At the HSE06 on r²SCAN geometries level, a lattice P atom given an initial recoil energy in cubic gallium phosphide (GaP) (space group F-43m) (E_PKA = 15.7 eV, one run, T = 0 K, 144 atoms, CN = 4 (Ga), initial velocity ≈3° off [110] and 33° off the PKA→bonded neighbor vector, impact parameter b = 0.2 Å to P 3.9 Å ahead) (remark: not checked against measurements) shows an excess energy of the relaxed damaged cell over the undamaged cell of 4.34 eV.
At the r²SCAN+rVV10 with HSE06 band edges level, a C interstitial defect in tetragonal GaAlSb2 (space group P-4m2) (ordered phase of the alloy, optimal growth conditions for incorporation, C chemical potential 0 eV relative to its elemental reference) (remark: a lower state may be missing; the defect may not keep this charge in a larger cell; not checked against measurements) shows a formation energy at the VBM for charge state +2 of 4.18 eV.
According to HSE06, the complex formed by a substitutional Sn impurity and a substitutional Zn impurity in silicon (Si) (overall spin moment 0 μB when the defect charge is 0, 1 μB when it is -1) (remark: from an extrapolated curve; such barriers missed their lab check, and real ones can be far lower) has an E_b,n (classical, CC diagram, q = 0 before capture) of 0.77 eV.
According to LAK on r²SCAN geometries, an O atom (neighbours Ga at 1.83 Å (which has 4 O), Ga at 1.87 Å (3 O), Ga at 1.95 Å (5 O); 3.24 Å from the defect) at an O vacancy holding one H (charge 0; as H on metal; the missing O was bonded to 3 Ga; nearest metals Ga at 1.9 Å, Ga at 1.9 Å, Ga at 2.5 Å, Ga at 3.3 Å and Ga at 3.5 Å) in amorphous ternary oxide containing indium and gallium in a mole ratio of 1 to 5 (remark: a learned potential made the glass; this form is never the stable one in HSE06) has a s-orbital spin population in the atom's PAW sphere of 0.006 electrons and a p-orbital spin population in the atom's PAW sphere of 0.046 electrons.
At the r²SCAN with a full core hole level, the O atom (of those within 4 Å) whose 1s level changes most at an O vacancy (charge +2) in amorphous ternary oxide containing gallium and zinc in a mole ratio of 1 to 5 (remark: such values missed their lab check; a learned potential made the glass; some sites include a lasting rearrangement of the glass) shows an E_centroid (O K-edge XAS, 528–548 eV, 1 eV broadening, calibrated to expt. ZnO peak, avg. of the 5 sites bonded to 1 Ga + 2 Zn) of 538.68 eV, an E_centroid (O K-edge XAS, 528–548 eV, 1 eV broadening, calibrated to expt. ZnO peak, avg. of the 12 sites bonded to 1 Ga + 3 Zn) of 538.61 eV, an O K-edge XAS centroid (528–548 eV, 1 eV broadening, calibrated to the measured ZnO peak, averaged over the 3 O sites bonded to 3 Zn) of 538.73 eV, an O K-edge XAS centroid (528–548 eV, 1 eV broadening, calibrated to the measured ZnO peak, averaged over the 7 O sites bonded to 4 Zn) of 538.68 eV, a mean change in the oxygen K-edge X-ray absorption onset energy of the same atom on introducing the defect (29 sites) of -0.22 eV and a displacement of the oxygen K-edge absorption threshold energy from the same atom's defect-free value, minimum over 29 sites of -1.16 eV.
At the LDA level, perovskite (BaTiO3)_8 containing 4 Ba-site Nd and 4 Ti-site Al (SQS (one configuration), zero-stress relaxation, monoclinic Cc, pseudocubic a ≤ b ≤ c, single domain at 0 K, constant strain (clamped)) (remark: the same calculation in r2SCAN+rVV10 missed its lab check) shows an orientationally averaged static dielectric constant of 50.6, a zero-frequency relative permittivity along a of 47.5, a b-axis static k value of 47.5 and a static relative permittivity along the c axis of 56.7.
According to TASK, interstitial O atom in the vicinity of the a-ZrO2/a-Al2O3 interface (d = 0.2 Å from interface 2 (a-Al2O3 side), Al_1O_1Zr_2 neighbour shell at q = 0, Al_1Zr_2 at q = -2) (remark: one site in one model; not converged with the cell's size; the same calculation in HSE06 missed its lab check) has an effective correlation energy U (negative for negative-U behavior), charge state -1 of -0.43 eV.
At the r²SCAN+rVV10//rev-vdW-DF2 level, an adlayer of MeCp on Al-terminated D023-ZrAl3(110) (slab area 1.47 × 10⁻¹⁴ cm² per cell) (remark: not checked against measurements; lies above a mixture of thinner and denser layers in rev-vdW-DF2) shows a mean energy of formation per adsorbate from CH4(g) and H2(g) at 3.4 per nm² of 6.50 eV.